First-principles data

Within GGA-PBEsol, Ti5Te4 (titanium telluride) (space group I4/m, #87) is found to have a density of 5.987 g/cm3, a mean nearest-neighbour distance of 2.715 angstrom, a unit-cell parameter a of 8.995 angstrom, a lattice parameter c of 5.141 angstrom and a ⟨dNN⟩ (Te site, 6-fold coordination) of 2.769 angstrom. As measured, it has a = 10.16, c = 3.772 Å (Ti5Te4 type, tI18).
Within PBEsol+DMFT, TaTiPt10 (space group C2/m) is found to have a maximum dynamically screened moment of a d shell in the paramagnetic state of 0.061 μB, a largest unscreened (instantaneous) d-shell local moment of 1.543 μB and a QP mass enhancement of 1.010.
Hf2TlC (hafnium thallium carbide) (space group P63/mmc, #194) was studied in r²SCAN, where its unit-cell parameter a equals 3.329 angstrom, its lattice parameter c equals 14.74 angstrom, its density equals 13.46 g/cm3 and its mean nearest-neighbour distance equals 2.485 angstrom. As measured, it has a = 3.32, c = 14.62 Å (MAX phase) and a density of 13.65 g/cm³ (M2AX (211 MAX phase), theoretical density from lattice parameters).
ZnNbVO6 (space group Cm) (+2% uniaxial strain along [100]) was studied in HSE, where its unit-cell parameter a equals 9.733 angstrom, its cell parameter along the b axis equals 3.639 angstrom, its lattice parameter c equals 6.527 angstrom, its density equals 4.757 g/cm3, its mean nearest-neighbour distance equals 1.793 angstrom and its d_min(O–first shell) equals 1.603 angstrom.
Within GGA-PBEsol, GeSi2O6 (space group C222) (+1.6% biaxial strain in the (001) plane, other dimensions held) is found to have an effective mass of electrons of 0.53 m0.
the Ni-Pd-Cd compound NiPd5Cd2 (space group I4/mmm, #139) was studied in SevenNet-l3i5 (machine-learned potential), where its average volume per atom equals 16.0 A^3/atom.
Within PBEsol+D3(BJ), NpSi3 (space group P4/mmm) is found to have an electronic density of states near the Fermi level (within about 0.4 eV) of 1.095 states/eV per atom and a max. atomic spin moment ms of 1.851 μB.
NbWMoSe6 (niobium tungsten molybdenum selenide) (space group Cm, #8) was studied in optB88-vdW, where its electronic density of states near the Fermi level (within about 0.2 eV) equals 0.422 states/eV per atom.